{"compound": "NbMo3S8", "space_group": "P-6m2", "system": "neutral point defect H_i, 36-atom simulation cell, with respect to the elemental phases", "method": "PBE+D3(BJ)", "formation energy [eV]": 1.3}
{"compound": "Zr3Ti4N7", "space_group": "Immm", "method": "DFT (PBE)", "density of states within about 0.4 eV of the Fermi level [states/eV per atom]": 0.399}
{"compound": "(110)-oriented Mo6C5 surface", "space_group": "C2/m", "system": "8.8 Å thick", "method": "DFT (PBEsol)", "surface energy [J/m²]": 2.1}
{"compound": "ordered Cd0.5Zn0.5Cl2", "space_group": "C2/m", "system": "sheet, 3-layer slab", "method": "r2SCAN+D3(BJ)", "electron affinity [eV]": 3.7}
{"compound": "Bi2Sb2STe3Se2", "space_group": "Pm", "method": "PBE+D3(BJ)", "mean distance from Te to its 3 nearest neighbours [Å]": 3.058, "mean distance from Se to its 3 nearest neighbours [Å]": 2.956}
{"compound": "HfZr2N3", "space_group": "Immm", "system": "point defect C_N (site 1 of 2), 16.7% C doping", "method": "r2SCAN meta-GGA", "lattice constant a [Å]": 3.238, "lattice constant b [Å]": 4.582, "lattice constant c [Å]": 9.745, "mean distance from the doped site to its 6 nearest neighbours [Å]": 2.264, "change in volume per atom [%]": 1.445}
{"compound": "TiCl3", "system": "point defect Pb_Ti in a sheet, 12.5% Pb doping", "method": "DFT (PBE)", "density of states within about 0.4 eV of the Fermi level [states/eV per atom]": 0.581, "spin polarisation near the Fermi level [%]": 94.04, "net spin moment of the cell [μB]": 6, "largest spin moment on one atom [μB]": 0.724}
{"compound": "GeSb2Te4", "space_group": "R3m", "system": "sheet, 1 layer", "method": "PET-OMat-S (machine-learned potential)", "remark": "doubtful: it includes the strain energy of another functional's geometry", "formation energy [eV per atom]": -0.1}